First-principles data

We ran r2SCAN+rVV10 on Zn/1T-TiS2 monolayer with one upper-face S monovacancy (one Zn atom, no substrate) (transition-state structure for through-plane migration across the sheet) (remark: the spin state depends on the k-mesh) and found that its atomic moment of zinc by Hirshfeld analysis is 0.26 μB and its total spin magnetic moment is 4 μB.